Computed values

Crystal, Symmetry, Theory, Bare plasma frequency ω_pl [eV], "v_F,rms [×10⁵ m/s]", Resistivity–mean free path product (ρλ) [×10⁻¹⁶ Ω m²], Minimum plasma frequency [eV], Drude plasma energy (maximum over directions) [eV], ρ × λ (best axis) [×10⁻¹⁶ Ω m²]
GaRuNiMg, Pmmm, DFT (r2SCAN), 4.94, 6.00, 12.5, 3.91, 5.59, 10.0